Computed values

Task: estimate the r2SCAN+rVV10 with HSE06 band edges result for β-silicon nitride-structured Si3N4(0001) covered by Pd(111).
Answer: barrier height ΦBn 4.22 eV

Task: estimate the r2SCAN+rVV10 with HSE06 band edges result for hexagonal GaN(0001)A covered by trigonal TiTe2(0001) (remark: this method failed a lab check: a barrier's change between two metals on one substrate).
Answer: barrier height ΦBn 0.32 eV and barrier height ΦBp 2.88 eV

Task: estimate the r2SCAN with HSE06 band edges result for VSb2 on GaN(0001) (remark: this method failed its lab check).
Answer: barrier height ΦBn 0.78 eV and barrier height ΦBp 2.37 eV

Q: What does r2SCAN+rVV10 with HSE06 band edges give for tetragonal CsN3(101) covered by β-WP2(010) (remark: this method failed a lab check: a barrier's change between two metals on one substrate)?
A: The barrier height ΦBn is 2.95 eV and the barrier height ΦBp is 2.46 eV.

Q: What does r2SCAN with HSE06 band edges give for the Nb5Si3/β-Ga2O3(001) interface (remark: this method failed its lab check)?
A: The barrier height ΦBn is 0.00 eV and the barrier height ΦBp is 4.18 eV.

Q: What does hybrid DFT (HSE06) give for Si(001)/NiSi2(001) heterointerface with Bi atoms occupying Si sites (2D concentration of 1.69×10¹⁴ atoms per cm²) (remark: the Fermi level reaches a band edge; an idealized interface; the same calculation in r2SCAN failed its lab check)?
A: The n-type Schottky barrier ΦBn is -0.02 eV and the SBH for holes is 1.17 eV.

Task: estimate the r2SCAN+rVV10 with HSE06 band edges result for orthorhombic Ag2SiO3(010) covered by orthorhombic PtSi(101) (remark: this method failed a lab check: a barrier's change between two metals on one substrate).
Answer: barrier height ΦBn 0.53 eV and barrier height ΦBp 1.49 eV

Task: estimate the r2SCAN with HSE06 band edges result for the Ti5Si3/Si(111) interface, with C segregated at the interface (remark: this method failed its lab check).
Answer: barrier height ΦBn 0.44 eV and barrier height ΦBp 0.68 eV

Task: estimate the r2SCAN+rVV10 with HSE06 band edges result for orthorhombic CaNb2O4(100) covered by cubic CoGa(110) (remark: this method failed a lab check: a barrier's change between two metals on one substrate).
Answer: barrier height ΦBn 1.73 eV and barrier height ΦBp 0.36 eV

Q: What does r2SCAN+rVV10 with HSE06 band edges give for I4/mcm Hf2Si(001) on Fm-3m BaSe(100) (remark: this method failed a lab check: a barrier's change between two metals on one substrate)?
A: The barrier height ΦBn is 0.08 eV and the barrier height ΦBp is 2.59 eV.

Q: What does r2SCAN with HSE06 band edges give for the Mo/CdSe(0001) interface (remark: this method failed a lab check: a barrier's change between two contacts on one III–V crystal; this method failed a lab check: a barrier's change between two nitrides or other such compounds on Si or Ge)?
A: The barrier height ΦBn is -0.56 eV and the barrier height ΦBp is 1.97 eV.

Task: estimate the r2SCAN with hybrid band edges result for amorphous Nb0.7Ga0.3O2.2 on 4H-SiC (remark: a learned potential made the glass; this method failed a lab check: barrier for electrons).
Answer: conduction band offset (CBO, Nb0.7Ga0.3O2.2 relative to 4H-SiC) 0.128 eV

Task: estimate the r2SCAN+rVV10 with HSE06 band edges result for cubic Si(110) covered by hexagonal MnBi(10-10) (remark: this method failed a lab check: a barrier's change between two metals on one substrate).
Answer: barrier height ΦBn 0.51 eV and barrier height ΦBp 0.61 eV

Q: What does r2SCAN+rVV10 with HSE06 band edges give for Im-3m Ra(110) on Fm-3m NaI(110) (remark: this method failed a lab check: a barrier's change between two metals on one substrate)?
A: The barrier height ΦBn is 0.61 eV and the barrier height ΦBp is 3.85 eV.

Task: estimate the r2SCAN with HSE06 band edges result for the Fe3Si/Si(111) interface, with Ge segregated at the interface (remark: this method failed its lab check).
Answer: barrier height ΦBn 0.43 eV and barrier height ΦBp 0.69 eV

Q: What does r2SCAN+rVV10 with HSE06 band edges give for tetragonal SnF4(001) covered by body-centered tetragonal In(101) (remark: this method failed a lab check: a barrier's change between two metals on one substrate)?
A: The barrier height ΦBn is 0.04 eV and the barrier height ΦBp is 5.50 eV.

Q: What does r2SCAN with HSE06 band edges give for the ScIn3/3C-SiC(110) interface (remark: this method failed its lab check)?
A: The barrier height ΦBn is 0.74 eV and the barrier height ΦBp is 1.48 eV.

Task: estimate the hybrid DFT (HSE06) result for Ga substituting for Si at the TiSi(010)/Si(110) interface (2D concentration of 1.59×10¹⁴ atoms per cm²) (remark: an idealized interface; the same calculation in r2SCAN failed its lab check).
Answer: n-type Schottky barrier ΦBn 0.55 eV and SBH for holes 0.60 eV

Q: What does r2SCAN with HSE06 band edges give for the WSi2/Si(001) interface, with Ti segregated at the interface (remark: this method failed its lab check)?
A: The barrier height ΦBn is 0.44 eV and the barrier height ΦBp is 0.68 eV.

Q: What does r2SCAN with HSE06 band edges give for the Zr3Au/GaP(001) interface (remark: this method failed its lab check)?
A: The barrier height ΦBn is 0.96 eV and the barrier height ΦBp is 1.27 eV.

Q: What does r2SCAN+rVV10 with HSE06 band edges give for hexagonal BN(0001) covered by α-MoGe2(100) (remark: this method failed a lab check: a barrier's change between two metals on one substrate)?
A: The barrier height ΦBn is 3.34 eV and the barrier height ΦBp is 2.17 eV.

Q: What does r2SCAN with hybrid band edges give for monolayer MoS2 with a TaN0.65O1.52 overlayer (remark: a learned potential made the glass; this method failed its lab check)?
A: The conduction band offset (CBO, TaN0.65O1.52 relative to MoS2) is 0.726 eV and the valence band offset (VBO, hole barrier) is 0.997 eV.

Task: estimate the r2SCAN with HSE06 band edges result for the HfC/F-terminated diamond(110) interface (remark: this method failed its lab check).
Answer: barrier height ΦBn 0.44 eV and barrier height ΦBp 4.86 eV

Task: estimate the r2SCAN+rVV10 with HSE06 band edges result for orthorhombic SrCaGe(100) covered by rhombohedral PtTe(0001) (remark: this method failed a lab check: a barrier's change between two metals on one substrate).
Answer: barrier height ΦBn 0.76 eV and barrier height ΦBp 0.10 eV